DFT results

Calculations on Mg4O8SiSn in C2/m with rigid-ion Morse (force field) (remark: without LO-TO splitting) yield a highest zone-center phonon frequency of 824 cm-1.